Computed values

[r2SCAN+D4] Br3 C2 N1 in Cmc21, at 3 GPa: electron effective mass = 1.09 electron masses